Simulation summary

formula & space group & theory & result \\
\hline
CaAu8Sn2 & Immm & r2SCAN & dNN(Au–Au) 2.70 Å; nearest-neighbour Au–Sn distance 2.80 Å; nearest-neighbour Ca–Au distance 3.13 Å \\
Hg2CdMnO6 & P-1 & r2SCAN+U & nearest-neighbour Mn–O distance 1.62 Å; nearest-neighbour Hg–O distance 2.00 Å; nearest-neighbour Cd–O distance 2.25 Å \\
MoNiRu2 & P4/mmm, no. 123 & r2SCAN & nearest-neighbour Mo–Ru distance 2.64 Å; nearest-neighbour Ni–Ru distance 2.64 Å \\
Rh7IrPt4 & P-3m1 & r2SCAN & dNN(Rh–Rh) 2.65 Å; nearest-neighbour Rh–Ir distance 2.67 Å; dNN(Pt–Pt) 2.72 Å \\
Hf3Ti & Pmm2 & r2SCAN & nearest-neighbour Hf–Ti distance 3.05 Å; dNN(Hf–Hf) 3.07 Å \\
Rb2Cu2HgCl6 & C2/m, no. 12 & r2SCAN+rVV10 & nearest-neighbour Cu–Cl distance 2.20 Å; nearest-neighbour Hg–Cl distance 2.64 Å; nearest-neighbour Rb–Cl distance 3.30 Å \\
Ba3CoScO6 & R-3c, no. 167 & r2SCAN+U & nearest-neighbour Co–O distance 1.98 Å; nearest-neighbour Sc–O distance 2.14 Å; nearest-neighbour Ba–O distance 2.66 Å \\
CH8BN & Pnma, no. 62 & r2SCAN+rVV10 & nearest-neighbour H–N distance 1.02 Å; nearest-neighbour C–H distance 1.09 Å; nearest-neighbour H–B distance 1.22 Å \\
Pt2B & Pnma, no. 62 & r2SCAN & nearest-neighbour Pt–B distance 2.03 Å \\
Sc3Pd12Ga & P4/mmm & r2SCAN & nearest-neighbour Pd–Ga distance 2.73 Å; dNN(Pd–Pd) 2.73 Å; nearest-neighbour Sc–Pd distance 2.80 Å \\
RbPu4O12 & C2/m, no. 12 & r2SCAN & nearest-neighbour Pu–O distance 1.82 Å; nearest-neighbour Rb–O distance 2.92 Å \\
ScTi2Fe3 & P4/mmm & r2SCAN & nearest-neighbour Ti–Fe distance 2.57 Å; nearest-neighbour Sc–Fe distance 2.82 Å \\
C18H14N2S4 & P2_1/c, no. 14 & r2SCAN+rVV10 & nearest-neighbour C–H distance 1.08 Å; dNN(C–C) 1.37 Å; nearest-neighbour C–N distance 1.37 Å; nearest-neighbour C–S distance 1.72 Å \\
V2Ru3Rh3 & Pmmm, no. 47 & r2SCAN & dNN(Rh–Rh) 2.66 Å; nearest-neighbour Ru–Rh distance 2.66 Å; nearest-neighbour V–Ru distance 2.66 Å \\
Ti3TaMo8 & Immm, no. 71 & r2SCAN & dNN(Mo–Mo) 2.67 Å; nearest-neighbour Ti–Mo distance 2.76 Å; nearest-neighbour Ta–Mo distance 2.78 Å \\
Sr2Ag3US6 & C2/m, no. 12 & r2SCAN & nearest-neighbour Ag–S distance 2.52 Å; nearest-neighbour U–S distance 2.63 Å; nearest-neighbour Sr–S distance 2.95 Å \\
K3Ce2ScSe6 & C2/m, no. 12 & r2SCAN+rVV10 & nearest-neighbour Sc–Se distance 2.78 Å; nearest-neighbour Ce–Se distance 2.97 Å; nearest-neighbour K–Se distance 3.24 Å \\
Ca3Au4 & R-3 & r2SCAN & dNN(Au–Au) 2.94 Å; nearest-neighbour Ca–Au distance 2.94 Å \\
Ba2AsAt & R-3m & r2SCAN+rVV10 & nearest-neighbour Ba–As distance 3.26 Å; nearest-neighbour Ba–At distance 3.76 Å \\
La2Mg3Ag2 & C2/m & r2SCAN & nearest-neighbour Mg–Ag distance 2.82 Å; nearest-neighbour La–Ag distance 3.08 Å \\
ScCo3Al2 & P-3m1, no. 164 & r2SCAN & nearest-neighbour Co–Al distance 2.43 Å; nearest-neighbour Sc–Co distance 2.54 Å \\
HoAsO & Imm2, no. 44 & r2SCAN & nearest-neighbour Ho–O distance 2.23 Å; dNN(As–As) 2.57 Å \\
Ti4VAl3 & Pmma, no. 51 & r2SCAN & nearest-neighbour Ti–Al distance 2.80 Å; dNN(Ti–Ti) 2.81 Å; nearest-neighbour Ti–V distance 2.82 Å; dNN(Al–Al) 2.83 Å \\
Sc3PdGa2 & P4/mmm & r2SCAN & nearest-neighbour Sc–Pd distance 2.86 Å; nearest-neighbour Sc–Ga distance 2.89 Å \\
CuBeCr4Se8 & F-43m, no. 216 & r2SCAN & nearest-neighbour Be–Se distance 2.29 Å; nearest-neighbour Cu–Se distance 2.36 Å; nearest-neighbour Cr–Se distance 2.50 Å \\
Ta4Ni9Cu3 & Pmm2, no. 25 & r2SCAN & nearest-neighbour Ni–Cu distance 2.47 Å; dNN(Ni–Ni) 2.51 Å; nearest-neighbour Ta–Ni distance 2.52 Å \\
AgAu6Zn3 & P2_1/m, no. 11 & r2SCAN & nearest-neighbour Au–Zn distance 2.65 Å; dNN(Au–Au) 2.83 Å; nearest-neighbour Ag–Au distance 2.90 Å \\
Ca2IrN2 & I4/mmm & r2SCAN & nearest-neighbour Ir–N distance 1.85 Å; nearest-neighbour Ca–N distance 2.42 Å \\
Ba & Fm-3m, no. 225 & r2SCAN & dNN(Ba–Ba) 4.56 Å \\
K3CeF8 & Pm-3m, no. 221 & r2SCAN & nearest-neighbour Ce–F distance 2.27 Å; nearest-neighbour K–F distance 2.69 Å \\
Mg3Ag2 & I4/mmm, no. 139 & r2SCAN & nearest-neighbour Mg–Ag distance 2.83 Å \\
HfZrPd4Zn2 & P4/mmm, no. 123 & r2SCAN & nearest-neighbour Hf–Pd distance 2.75 Å; nearest-neighbour Pd–Zn distance 2.75 Å; nearest-neighbour Zr–Pd distance 2.77 Å \\